First-principles data

Calculations on a film, in (001) orientation, of potassium iodide (about 11 Å thick) with GGA-PBE yield a theoretical band gap of 3.91 eV.